ZrCuGeAs(100) in P4/nmm (5.5-Å-thick slab) was studied in r²SCAN+SOC, where its DOS within ~0.2 eV of EF equals 0.683 states/eV per atom. Si2CGe(010) in Cm (10.0-Å-thick slab) was studied in r²SCAN+rVV10, where its EA equals 4.3 eV.